1. InPuBr₄ in C2/c: r2SCAN+U minimum plutonium–bromine bond distance d_min 2.83 angstrom, minimum indium–bromine bond distance d_min 3.22 angstrom
2. B2 CoAl in Pm-3m: r2SCAN meta-GGA minimum cobalt–aluminum bond distance d_min 2.45 angstrom
3. beta-SrCN₂ in R3̄m: r2SCAN meta-GGA minimum carbon–nitrogen bond distance d_min 1.23 angstrom, minimum strontium–nitrogen bond distance d_min 2.63 angstrom
4. Ca₂ZnMnO₅ in Cmc2₁: r2SCAN+U minimum manganese–oxygen bond distance d_min 1.86 angstrom, minimum zinc–oxygen bond distance d_min 1.87 angstrom, minimum calcium–oxygen bond distance d_min 2.28 angstrom
5. SrLaAgS₃ in Pnma: r2SCAN+rVV10 minimum silver–sulfur bond distance d_min 2.51 angstrom, minimum lanthanum–sulfur bond distance d_min 2.86 angstrom, minimum strontium–sulfur bond distance d_min 3.01 angstrom
6. KBiPdCl6 in P312: r2SCAN+rVV10 minimum palladium–chlorine bond distance d_min 2.53 angstrom, minimum bismuth–chlorine bond distance d_min 2.72 angstrom, minimum potassium–chlorine bond distance d_min 3.08 angstrom
7. Li₃Rh₂IrO₆ in C2/m: r2SCAN meta-GGA minimum iridium–oxygen bond distance d_min 2.07 angstrom, minimum rhodium–oxygen bond distance d_min 2.07 angstrom, minimum lithium–oxygen bond distance d_min 2.18 angstrom
8. ZrTiInAl in P4mm: r2SCAN meta-GGA minimum titanium–aluminum bond distance d_min 2.81 angstrom, minimum zirconium–aluminum bond distance d_min 2.96 angstrom, shortest In–In distance 2.99 angstrom
9. Ca₂TaN₃ in Cmc2₁: r2SCAN meta-GGA minimum tantalum–nitrogen bond distance d_min 1.88 angstrom, minimum calcium–nitrogen bond distance d_min 2.37 angstrom
10. BaTiSe3 in C2221: r2SCAN+rVV10 minimum titanium–selenium bond distance d_min 2.41 angstrom, minimum barium–selenium bond distance d_min 3.49 angstrom
11. LaIr₂Zn₉ in I4₁/amd: r2SCAN meta-GGA minimum iridium–zinc bond distance d_min 2.57 angstrom, minimum lanthanum–zinc bond distance d_min 3.32 angstrom
12. MgAg₅Ga in P4/mmm: r2SCAN meta-GGA minimum silver–gallium bond distance d_min 2.63 angstrom, shortest Ag–Ag distance 2.90 angstrom, minimum magnesium–silver bond distance d_min 2.90 angstrom
13. AcCr₄Se₈ in R3̄m: r2SCAN+rVV10 minimum chromium–selenium bond distance d_min 2.49 angstrom, minimum actinium–selenium bond distance d_min 3.04 angstrom
14. Y₆InAl in P4/mmm: r2SCAN meta-GGA minimum yttrium–aluminum bond distance d_min 3.39 angstrom, shortest Y–Y distance 3.39 angstrom, minimum yttrium–indium bond distance d_min 3.42 angstrom
15. La₂Mg₄CoRh in Amm2: r2SCAN meta-GGA minimum magnesium–rhodium bond distance d_min 2.76 angstrom, minimum magnesium–cobalt bond distance d_min 2.77 angstrom, minimum lanthanum–cobalt bond distance d_min 2.96 angstrom, minimum lanthanum–rhodium bond distance d_min 2.99 angstrom
16. K₂YNpSe₄ in P2/m: r2SCAN+rVV10 minimum yttrium–selenium bond distance d_min 2.89 angstrom, minimum neptunium–selenium bond distance d_min 2.94 angstrom, minimum potassium–selenium bond distance d_min 3.26 angstrom
17. GaCrTaO6 in P42nm: r2SCAN+U minimum chromium–oxygen bond distance d_min 1.90 angstrom, minimum tantalum–oxygen bond distance d_min 1.95 angstrom, minimum gallium–oxygen bond distance d_min 1.96 angstrom
18. NaLa(SO₄)₂·H₂O in P3₁21: r2SCAN meta-GGA minimum hydrogen–oxygen bond distance d_min 0.97 angstrom, minimum sulfur–oxygen bond distance d_min 1.47 angstrom, minimum sodium–oxygen bond distance d_min 2.46 angstrom, minimum lanthanum–oxygen bond distance d_min 2.51 angstrom
19. Cs3TlCo2F8 in P-3m1: r2SCAN+U minimum cobalt–fluorine bond distance d_min 1.88 angstrom, minimum thallium–fluorine bond distance d_min 2.66 angstrom, minimum cesium–fluorine bond distance d_min 2.76 angstrom
20. Ni₅CuGe₂ in Pbam: r2SCAN meta-GGA minimum nickel–germanium bond distance d_min 2.46 angstrom, minimum nickel–copper bond distance d_min 2.47 angstrom
21. Ti₃Rh₃Ge₂Si in P6̄2m: r2SCAN meta-GGA minimum rhodium–silicon bond distance d_min 2.44 angstrom, minimum rhodium–germanium bond distance d_min 2.47 angstrom, minimum titanium–germanium bond distance d_min 2.68 angstrom
22. YPd2Ga5 in Immm: r2SCAN meta-GGA minimum palladium–gallium bond distance d_min 2.46 angstrom, minimum yttrium–palladium bond distance d_min 3.16 angstrom
23. AgAuSe in P2₁: r2SCAN+rVV10 minimum gold–selenium bond distance d_min 2.48 angstrom, minimum silver–selenium bond distance d_min 2.62 angstrom
24. LiHgBr₃ in Cmc2₁: r2SCAN+rVV10 minimum mercury–bromine bond distance d_min 2.53 angstrom, minimum lithium–bromine bond distance d_min 2.68 angstrom
25. Rh₄Zn₂GaSi in P4/mmm: r2SCAN meta-GGA minimum rhodium–silicon bond distance d_min 2.54 angstrom, minimum rhodium–zinc bond distance d_min 2.54 angstrom, minimum rhodium–gallium bond distance d_min 2.60 angstrom
26. CsK₂NpO₄ in C2/m: r2SCAN meta-GGA minimum neptunium–oxygen bond distance d_min 1.98 angstrom, minimum potassium–oxygen bond distance d_min 2.63 angstrom, minimum cesium–oxygen bond distance d_min 3.01 angstrom
27. ErWB₄ in Pbam: r2SCAN meta-GGA shortest B–B distance 1.76 angstrom, minimum tungsten–boron bond distance d_min 2.35 angstrom, minimum erbium–boron bond distance d_min 2.65 angstrom
28. CuAu in Pm3̄m: r2SCAN meta-GGA minimum copper–gold bond distance d_min 2.66 angstrom
29. La2Pd4Ge3Sb in P-4m2: r2SCAN meta-GGA minimum palladium–germanium bond distance d_min 2.48 angstrom, minimum palladium–antimony bond distance d_min 2.64 angstrom, minimum lanthanum–palladium bond distance d_min 3.33 angstrom
30. La₆SnAs₄ in Cmcm: r2SCAN+rVV10 minimum lanthanum–arsenic bond distance d_min 2.98 angstrom, minimum lanthanum–tin bond distance d_min 3.24 angstrom
31. Rb₂Ac₂ZrS₆ in C2/m: r2SCAN+rVV10 minimum zirconium–sulfur bond distance d_min 2.60 angstrom, minimum actinium–sulfur bond distance d_min 2.96 angstrom, minimum rubidium–sulfur bond distance d_min 3.31 angstrom
32. Na₃P₁₁ in Pbcn: r2SCAN meta-GGA shortest P–P distance 2.17 angstrom, minimum sodium–phosphorus bond distance d_min 2.92 angstrom